First-principles data

* InGa5P6 [R3, #146]: mBJ effective mass of electrons 0.22 m_e